At the DFT-HSE06 level, an N atom (bonded to 1 H at 1.01 Å, 1 Al at 1.89 Å and 2 Ga at 1.93 to 1.95 Å; 1.0 Å into the Al0.25Ga0.75N from the interface at the N face (000-1) of Al0.25Ga0.75N) in a stack of Si3N4 on the polar faces of Al0.25Ga0.75N (remark: one small model of the interface) shows a ground-state N partial charge from intrinsic atomic orbitals of -0.86 e.